r²SCAN+U and HSE06 predicts that SrMn2(P2O7)2 (P-1, no. 2) has a total (electronic + ionic) dielectric constant of 8.3.

DFT-r2SCAN gives PrCuO2 (R-3m) a total (electronic + ionic) dielectric constant of 11.7.

r²SCAN and HSE06 predicts that BaRhSbO6 (P312, no. 149) has a total (electronic + ionic) dielectric constant of 12.6.

r²SCAN and HSE06 gives La2CrO2Se2 (P-1) a total (electronic + ionic) dielectric constant of 20.4.

DFT-r2SCAN predicts that ErSF (P4/nmm) has a total (electronic + ionic) dielectric constant of 15.5.

DFT-r2SCAN gives Ca5Te3O14 (Cmce, no. 64) a total (electronic + ionic) dielectric constant of 19.4.

r²SCAN+U and HSE06 gives VP2O7 (C2/c) a total (electronic + ionic) dielectric constant of 5.5.

DFT-r2SCAN gives Pr3Si2O7Cl3 (P21, no. 4) a total (electronic + ionic) dielectric constant of 12.5.

DFT-r2SCAN predicts that Tl6TeO6 (R-3, no. 148) has a total (electronic + ionic) dielectric constant of 26.6.

DFT-r2SCAN gives Mg2Si2AsP3 (C2) a total (electronic + ionic) dielectric constant of 10.3.

DFT-r2SCAN predicts that Ho(CH3ON)2(HCO2)3 (C2, no. 5) has a total (electronic + ionic) dielectric constant of 6.2.

DFT-r2SCAN predicts that Na2MoO2F4 (P21/c, no. 14) has a total (electronic + ionic) dielectric constant of 5.3.

r²SCAN+U+rVV10 and HSE06 gives Cs2NaVCl6 (Fm-3m) a total (electronic + ionic) dielectric constant of 6.1.

DFT-r2SCAN gives K4Hf5O12 (potassium hafnium oxide) (P-3m1, no. 164) a total (electronic + ionic) dielectric constant of 15.0.

DFT-r2SCAN predicts that lead-tin yellow type I (P42/mbc, no. 135) has a total (electronic + ionic) dielectric constant of 12.8.

r²SCAN and r²SCAN+rVV10 gives lead sulfide (I4/mmm, no. 139) a total (electronic + ionic) dielectric constant of 153.0. When PbS (Fm-3m) is measured, the static permittivity is 169 (298 K).

DFT-r2SCAN predicts that Ba3Sc2O5F2 (I4/mmm, no. 139) has a total (electronic + ionic) dielectric constant of 18.7.

DFT-r2SCAN predicts that Ho2HgO4 (C2/m) has a total (electronic + ionic) dielectric constant of 13.5.

DFT-r2SCAN gives BaSn2F6 (barium tin fluoride) (C2/c, no. 15) a total (electronic + ionic) dielectric constant of 14.7.

r²SCAN and r²SCAN+rVV10 gives C16H14K2N6O5 (C2) a total (electronic + ionic) dielectric constant of 3.8.

r²SCAN and r²SCAN+rVV10 gives sodium yttrium bromide (P21/c, no. 14) a total (electronic + ionic) dielectric constant of 11.3.

DFT-r2SCAN gives PtF4 (Fdd2) a total (electronic + ionic) dielectric constant of 4.5.

DFT-r2SCAN gives magnesium nitride (P63/mmc, no. 194) a total (electronic + ionic) dielectric constant of 13.0.

DFT-r2SCAN gives KMoO3(IO3) (P21/c, no. 14) a total (electronic + ionic) dielectric constant of 12.1.

r²SCAN and HSE06 gives Sr2Cu(SeO3)3 (P-1) a total (electronic + ionic) dielectric constant of 8.6.

r²SCAN+U and HSE06 gives ZnNiTiO4 (zinc nickel titanium oxide) (Imma, no. 74) a total (electronic + ionic) dielectric constant of 39.1.

DFT-r2SCAN predicts that La2TiO5 (lanthanum titanium oxide) (Pnma, no. 62) has a total (electronic + ionic) dielectric constant of 34.4.

DFT-r2SCAN gives Mg31ZnO32 (Pm-3m) a total (electronic + ionic) dielectric constant of 10.0.

DFT-r2SCAN predicts that BaEr2Si3O10 (P21/m, no. 11) has a total (electronic + ionic) dielectric constant of 9.7.

DFT-r2SCAN gives Hf2(PO4)2(SO4) (Cc, no. 9) a total (electronic + ionic) dielectric constant of 7.5.

DFT-r2SCAN predicts that zircon-type YAsO4 (I41/amd) has a total (electronic + ionic) dielectric constant of 9.3.

DFT-r2SCAN predicts that Nb2Ru3Ge2 (niobium ruthenium germanide) (R3m, no. 160) has a total (electronic + ionic) dielectric constant of 55.8.